Computed values

Compound & Theory & Remark & Standard deviation over sites of the filled Kohn-Sham defect level (charge -1, as a hydroxyl beside two trapped electrons) [eV] \\
\hline
interstitial H in amorphous Ga-Zn oxide (Ga:Zn = 2:1) & hybrid DFT (HSE06) & a learned potential made the glass; not checked against measurements; leaves out levels buried in the valence band; some of its traps are shallow in r2SCAN, and may ionise in a larger cell & 0.46 \\
H interstitial in 1:3:2 (In:Ga:Zn) amorphous In-Ga-Zn oxide & hybrid DFT (HSE06) & a learned potential made the glass; not checked against measurements; leaves out levels buried in the valence band; some of its traps are shallow in r2SCAN, and may ionise in a larger cell & 0.48 \\